| Compound | Space group | Method | Formation energy per atom [eV per atom] | measured |
|---|---|---|---|---|
| MgSO4·H2O | C2/c | HSE | -1.74 | formation enthalpy = -1610 kJ/mol for MgSO4(H2O)1, or -1.854 eV/atom (monoclinic, 298 K) |